{"compound": "monoclinic RuNiGe2 (001) surface", "space_group": "P21", "system": "14.2 Å thick layer", "method": "DFT (PBEsol)", "average distance from each atom to its closest neighbor [Å]": 2.392, "separation of the film's two opposite outermost atomic planes [Å]": 13.64, "shortest interatomic distance [Å]": 2.353}
{"compound": "quartz (SiO2)", "space_group": "P3121", "system": "(0001) facet, 7.4 Å thick layer", "method": "DFT (PBE)", "average distance from each atom to its closest neighbor [Å]": 1.592, "separation of the film's two opposite outermost atomic planes [Å]": 6.665, "shortest interatomic distance [Å]": 1.526}
{"compound": "K2PtCl6-type Rb2TeCl6 (111) surface", "system": "12.2 Å thick layer", "method": "DFT (r2SCAN)", "average distance from each atom to its closest neighbor [Å]": 2.762, "separation of the film's two opposite outermost atomic planes [Å]": 8.877, "shortest interatomic distance [Å]": 2.535}
{"compound": "rhombohedral Hf3S5Se", "space_group": "R3", "system": "nanosheet, 1-layer slab", "method": "r2SCAN+D3(BJ)", "average distance from each atom to its closest neighbor [Å]": 2.550, "distance between the outermost atomic planes [Å]": 3.034, "lattice parameter along the a axis [Å]": 6.315}
{"compound": "BiSbTeSe2", "system": "nanosheet", "method": "DFT (PBEsol)", "average distance from each atom to its closest neighbor [Å]": 2.868, "distance between the outermost atomic planes [Å]": 7.400, "lattice parameter along the a axis [Å]": 4.133, "unit cell dimension b [Å]": 7.146, "avg. distance from Te to its 3 NNs [Å]": 3.034, "avg. distance from Se to its 3 NNs [Å]": 2.879}
{"compound": "Ta2WN3", "system": "(10-10)-cut slab, roughly 9 angstroms thick, using the ordered phase's crystallographic axes, outermost nitrogen atoms replaced by carbon", "method": "DFT (PBEsol)", "average distance from each atom to its closest neighbor [Å]": 2.018, "distance between the outermost atomic planes [Å]": 7.945, "substituent–host NN distance in the slab [Å]": 1.949}
{"compound": "B2 CsBr (110) surface", "system": "9.0 Å thick layer", "method": "DFT (PBEsol)", "average distance from each atom to its closest neighbor [Å]": 3.643, "separation of the film's two opposite outermost atomic planes [Å]": 5.949, "shortest interatomic distance [Å]": 3.631}
{"compound": "orthorhombic ordered In0.2Ga0.4Al0.4As (010) surface", "space_group": "Imm2", "system": "8.1 Å thick layer", "method": "DFT (LDA)", "average distance from each atom to its closest neighbor [Å]": 2.440, "separation of the film's two opposite outermost atomic planes [Å]": 6.702, "shortest interatomic distance [Å]": 2.400}
{"compound": "AlSb", "system": "(110)-cut slab, ≈8 Å thick, Sb → As substitution at the outermost Sb sites", "method": "DFT (PBEsol)", "average distance from each atom to its closest neighbor [Å]": 2.607, "distance between the outermost atomic planes [Å]": 6.590, "substituent–host NN distance in the slab [Å]": 2.512}
{"compound": "ZrN", "space_group": "P63/mmc", "system": "(10-10) surface, 11.0 Å film", "method": "DFT (PBEsol)", "average distance from each atom to its closest neighbor [Å]": 2.241, "separation of the film's two opposite outermost atomic planes [Å]": 9.481, "shortest interatomic distance [Å]": 2.170}
{"compound": "orthorhombic ordered PdGe0.5Si0.5 (100) surface", "space_group": "Pmn21", "system": "6.9 Å thick layer", "method": "DFT (PBEsol)", "average distance from each atom to its closest neighbor [Å]": 2.407, "separation of the film's two opposite outermost atomic planes [Å]": 5.179, "shortest interatomic distance [Å]": 2.343}
{"compound": "orthorhombic Zn3SSe2 (100) surface", "space_group": "Cmc21", "system": "5.9 Å thick layer", "method": "DFT (PBEsol)", "average distance from each atom to its closest neighbor [Å]": 2.346, "separation of the film's two opposite outermost atomic planes [Å]": 4.200, "shortest interatomic distance [Å]": 2.316}